CoCrO(PO$_4$) (space group C2/c, No. 15)
functional: PBE+U
lead of the best altermagnetic order over the best other: 4.4 meV per magnetic atom
mean altermagnetic splitting: 0.101 eV
largest altermagnetic splitting: 0.50 eV

RbLiMn$_2$P$_2$ (space group P4mm, No. 99)
functional: r2SCAN+rVV10
lead of the best altermagnetic order over the best other: 0.7 meV per magnetic atom
mean altermagnetic splitting: 0.087 eV
largest altermagnetic splitting: 0.31 eV

Fe2Cu2TeSeS2 (space group #5)
functional: PBEsol
lead of the best altermagnetic order over the best other: 85.2 meV per magnetic atom
mean altermagnetic splitting: 0.092 eV
largest altermagnetic splitting: 0.46 eV
spin polarisation of a current along its best direction: 5 %

CoO (space group P6$_3$/mmc, No. 194)
functional: r2SCAN+U
lead of the best altermagnetic order over the best other: 11.1 meV per magnetic atom

La2NiRuO6 (space group P21/c)
functional: r²SCAN
lead of the best altermagnetic order over the best other: 0.0 meV per magnetic atom

FeO (space group C2/c, No. 15)
functional: r2SCAN+U
lead of the best altermagnetic order over the best other: -18.6 meV per magnetic atom